Simulation summary

Within one-shot HSE06 on r²SCAN+rVV10 orbitals and geometries, a freestanding (001)-oriented antipolar Pbca ZrO2 thin film with a thickness of 6 cation layers (indexed on a 10.1 × 5.3 × 5.1 Å cell, bare, doped with 1 La for Zr and 1 interstitial H per 53 Å² cell, dopants in the outermost cation layer) (remark: the same calculation in r2SCAN+rVV10 missed its lab check; includes a lasting rearrangement of the host; includes a rearrangement of a face with the dopants in the middle) is found to have an E_seg vs. slab center (negative favors segregation) of -2.500 eV per La.